wurtzite gallium nitride [#186], silver incorporated on the gallium sublattice, q = -2 by DFT-r2SCAN => Ag off-centering distance d_off 0.09 Å